r2SCAN+rVV10 run on a single Cu adatom at a B step (with a triangular microfacet) of Zn(0001) finished: distance to the nearest Zn atom (at the step's foot) = 2.35 Å, Bader charge (at the step's foot) = -0.15 e, magnitude of its Hirshfeld spin moment (at the step's foot) = 0.00 μB